Simulation summary

α-Al$_2$O$_3$, copper at an interstitial site, spin-1/2 defect with q = +2, phonon-electron scattering omitted, mean over crystal directions by PBEsol (partly with r2SCAN force constants) + T-matrix and Boltzmann transport (remark: the same calculation in r2SCAN missed its lab check on dopants that give free carriers; the defect's scattering is probably a little low; leaves out scattering by the defect's spin or reorientation; sensitive to a small gap between the defect's levels) => defect concentration for a 10% reduction in lattice thermal conductivity at 300 K 2e+19 cm^-3, defect concentration for a 50% reduction in lattice thermal conductivity at 300 K 3e+20 cm^-3
zincblende GaAs in F$\bar{4}$3m, #216, manganese at an interstitial site, charge state +2, 5 unpaired electrons, free-carrier scattering neglected by PBEsol (partly with r2SCAN force constants) + T-matrix and Boltzmann transport (remark: the same calculation in r2SCAN missed its lab check on dopants that give free carriers; the defect's scattering is probably a little low; leaves out scattering by the defect's spin or reorientation) => defect concentration for a 10% reduction in lattice thermal conductivity at 300 K 2.5e+19 cm^-3, defect concentration for a 50% reduction in lattice thermal conductivity at 300 K 3.9e+20 cm^-3